Calculated properties

Within PW91, a 2D sheet of ClGa2ITe2 (+1.5% biaxial strain in its plane) (remark: doubtful) is found to have a CBM depth below vacuum of 4.17 eV.

Within RPBE, a 2D sheet of AsScSe2Te (remark: doubtful) is found to have a CBM depth below vacuum of 3.87 eV.

A 2D sheet of MgP2S6Ti was studied in DFT (PBE) (remark: not the ground state), where its CBM depth below vacuum equals 4.39 eV.

A 2D sheet of AsSSbTe2 was studied in DFT (PBE) (remark: doubtful), where its CBM depth below vacuum equals 3.97 eV.

A 2D sheet of GaInTe2 was studied in rSCAN (remark: doubtful), where its CBM depth below vacuum equals 3.83 eV.

Within r2SCAN meta-GGA, a sheet of GeS (-1.2% biaxial strain in its plane) is found to have a CBM depth below vacuum of 3.38 eV.

A sheet of SnSb2S2Te2 (+1% biaxial strain in its plane) was studied in r2SCAN+rVV10 (remark: doubtful), where its CBM depth below vacuum equals 4.25 eV.

Within TPSS, a 2D sheet of plumbous oxide (PbO) (+0.5% biaxial strain in its plane) is found to have a CBM depth below vacuum of 1.87 eV.

Within HSE06 hybrid DFT, a 2D sheet of SeTeW (remark: doubtful) is found to have a CBM depth below vacuum of 3.83 eV.

Within DFT-LDA, a sheet of TiSn2S6 is found to have a CBM depth below vacuum of 6.03 eV.

A sheet of ZnGeCl6 (on the lattice of ZnGeBr6) was studied in PBE0@PBE, where its CBM depth below vacuum equals 4.99 eV.

A sheet of HfTiAs2Br2 (+4% biaxial strain in its plane) was studied in PBE+U (remark: doubtful), where its CBM depth below vacuum equals 3.83 eV.

Within rev-vdW-DF2, a 2D sheet of Ge2SSe3Sn2 (+1% biaxial strain in its plane) (remark: doubtful) is found to have a CBM depth below vacuum of 3.43 eV.

A 2D sheet of gallium monotelluride (GaTe) was studied in DFT-LDA, where its CBM depth below vacuum equals 3.98 eV.

A 2D sheet of AsGaP2 was studied in HSE06@PBE (remark: doubtful), where its CBM depth below vacuum equals 4.91 eV.

A 2D sheet of Ge2SSe was studied in r2SCAN meta-GGA, where its CBM depth below vacuum equals 3.09 eV.

Within HSE06@PBE, a 2D sheet of Mo2S6W is found to have a CBM depth below vacuum of 3.78 eV.

A 2D sheet of AgBiP2Te6 was studied in DFT (PBE) (remark: doubtful), where its CBM depth below vacuum equals 4.56 eV.

Within HSE06@PBE, a 2D sheet of BiS3Sb (remark: doubtful) is found to have a CBM depth below vacuum of 5.09 eV.

A 2D sheet of Bi2GeTe4 was studied in PW91, where its CBM depth below vacuum equals 4.18 eV.

A 2D sheet of Hf4S5Se3 (+2.4% biaxial strain in its plane) was studied in HSE06@PBE, where its CBM depth below vacuum equals 4.68 eV.

Within HSE06@PBE, a 2D sheet of Ga2SSe (remark: doubtful) is found to have a CBM depth below vacuum of 3.78 eV.

Within HSE06+D4, a 2D sheet of BiInS3 (on the lattice of BiInSe3) (remark: doubtful) is found to have a CBM depth below vacuum of 5.01 eV.

Within DFT (PBEsol), a 2D sheet of tin(II) oxide (SnO) (+2% uniaxial strain along a shortest lattice vector) is found to have a CBM depth below vacuum of 2.53 eV.

A 2D sheet of Bi2GeS2Te2 (+3.2% uniaxial strain in its plane, at right angles to a shortest lattice vector, other dimensions held) was studied in DFT (PBEsol) (remark: doubtful), where its CBM depth below vacuum equals 4.95 eV.

A 2D sheet of BeCSeSi was studied in HSE06 hybrid DFT (remark: doubtful), where its CBM depth below vacuum equals 4.07 eV.

Within HSE06@PBE, a sheet of InSbSeTe2 (remark: doubtful) is found to have a CBM depth below vacuum of 4.25 eV.

A 2D sheet of molybdenum(VI) sulfide (MoS3) was studied in HSE06 hybrid DFT, where its CBM depth below vacuum equals 5.56 eV.

A 2D sheet of MoTe4W was studied in r2SCAN meta-GGA, where its CBM depth below vacuum equals 3.84 eV.

Within HSE06@PBE, a 2D sheet of Au2HgS4Si is found to have a CBM depth below vacuum of 4.22 eV.

Within r2SCAN meta-GGA, a 2D sheet of platinum ditelluride (PtTe2) (+1.5% uniaxial strain along a shortest lattice vector) is found to have a CBM depth below vacuum of 4.09 eV.

A 2D sheet of Pb2SSe was studied in SCAN (remark: doubtful), where its CBM depth below vacuum equals 2.93 eV.